Task: estimate the PET-OMat-S (machine-learned potential) result for TaMn3Cr2 (space group Cmmm).
Answer: K$_{0}$ 178 GPa